- form II of the (21-30) grain boundary in Ru: LDA (CP2K, unrelaxed, minimal basis) specific resistance 0.6669 fΩ m²
- Ru (11-21) grain boundary with O at interstitial site 1 and S at interstitial site 2: LDA (CP2K, on a learned potential's structure) specific resistance 1.147 fΩ m²
- Σ17(410) grain boundary in Mo, second form, with S for its roomy atom and S for its tight atom: LDA (SIESTA, on a learned potential's structure, single-ζ) specific resistance 0.9552 fΩ m²
- Mo Σ9(221) grain boundary (structure 2): r2SCAN (our DFT code, on a learned potential's structure) specific resistance 0.9432 fΩ m²
- C-doped Ru (10-11) GB (interstitial site 1): LDA (SIESTA, unrelaxed, minimal basis) specific resistance 0.4916 fΩ m²
- Σ5(210) Mo GB with one O_Mo defect at the loose site and another at the tight site: r2SCAN (our DFT code, on a learned potential's structure) specific resistance 1.938 fΩ m²
- Σ9(221) grain boundary in Cu with substitutional S at the tight site: LDA (SIESTA, on a learned potential's structure, single-ζ) specific resistance 0.6665 fΩ m²
- Σ5(310) grain boundary in copper with carbon segregated to interstitial site 1: LDA (SIESTA, on a learned potential's structure, single-ζ) specific resistance 0.6188 fΩ m²